rVV10 predicts that trigonal Cu2O2PbS2Sr in P3m1, trigonal has an average volume per atom of 18.9 Å3/atom.